Simulation summary

When the reaction Rh(hfac)(CO)2(g) + 10 H2O(g) → Rh(s) + 7 CO2(g) + 15/2 H2(g) + 6 HF(g) (hfac: hexafluoroacetylacetonate) is calculated with ωB97M-V with measured sublimation enthalpies (remark: this method missed its lab check), the ΔrH(298 K) is -0.82 eV.
We ran PBEsol on r2SCAN geometries on Os hopping between interstitial positions in tantalum silicide TaSi2 (P6222, no. 180) (remark: not checked against measurements) and found that its activation energy for migration in the [001] direction is 2.01 eV, its 3D migration barrier is 2.14 eV and its transition-state solution energy of Os, highest saddle, vs. elemental bulk Os is 5.59 eV.